Simulation summary

We ran r2SCAN50 on germanium disulfide (GeS$_{2}$) [P4$_{2}$/nmc, No. 137] (4 GPa) and found that its calculated min. direct gap is 5.260 eV.